Computed values

r²SCAN run on MoSrO₄ (space group C2/c, #15), on the lattice of HgMoO4 finished: calculated smallest direct gap = 3.403 eV
LDA run on MgCu2ZnO4 (space group C2) (remark: doubtful: it includes the strain energy of another functional's geometry) finished: formation energy = -1.6 eV/atom
PBEsol run on Al₄CuMn₃ (space group Pmmm, #47), +2.4% biaxial strain in the (001) plane, other dimensions held finished: density of states within about 0.2 eV of the Fermi level = 0.856 states/eV per atom, spin polarisation near the Fermi level = -38.37 %, largest spin moment on one atom = 2.074 μB, energy relative to the unstrained cell = 14.73 meV/atom, mean in-plane stress, positive in tension = 6.922 GPa
mBJ run on GaCd₂AuS₄ (space group I-42m, #121) finished: electron effective mass = 0.21 m_e
LDA run on CuGePS (space group R3m, #160) (remark: doubtful: it includes the strain energy of another functional's geometry) finished: formation energy = -0.3 eV/atom
PET-MAD-S 1.6+D3(BJ) (machine-learned potential) run on SrCaP₂Te₃Se₃ (space group P1, #1) finished: lowest optical phonon at the zone centre (negative if imaginary) = 41.16 cm⁻¹
r²SCAN run on Mo5Ru3Ni2 (space group Cm), at 2.5 GPa finished: longest distance from Ni to its first shell of neighbours = 2.925 Å, change in volume = -0.904 %
PET-OMat-S (machine-learned potential) run on CuPtRhTi (space group Pmmm, #47), at 4.5 GPa finished: volume = 14 Å³/atom
PBEsol run on AlRu₉ (space group P-6m2, #187), -0.5% biaxial strain in the (11-20) plane finished: density of states within about 0.2 eV of the Fermi level = 0.768 states/eV per atom, energy relative to the unstrained cell = 1.415 meV/atom, mean in-plane stress, positive in tension = -3.281 GPa
r²SCAN run on MgYAg2 (space group P4/mmm) finished: bulk modulus = 67 GPa
r²SCAN run on Co₅Ir₂Pt₃ (space group P3m1, #156) finished: density of states within about 0.2 eV of the Fermi level = 0.858 states/eV per atom, spin polarisation near the Fermi level = -36.85 %, largest spin moment on one atom = 2.135 μB
PET-OMat-S (machine-learned potential) run on Ti6NiS2 (space group P-62m) finished: volume = 15 Å³/atom
PBEsol run on Hf2ZrVN4 (space group Pmmm) (remark: doubtful: the run may have ended in a false, metastable or unconverged electronic or spin state) finished: bulk modulus = 281 GPa
MACE-MPA-0 (machine-learned potential) run on AgZrSi (space group I4/mmm, #139) (remark: without LO-TO splitting) finished: highest zone-center phonon = 285 cm-1
HSE06 run on PtCo2Ge4 (space group R-3m) finished: calculated band gap = 0.0 eV
vdW-DF-cx run on C₆H₁₂S₂ (space group P-1, #2), at 1.5 GPa finished: calculated band gap = 2.1 eV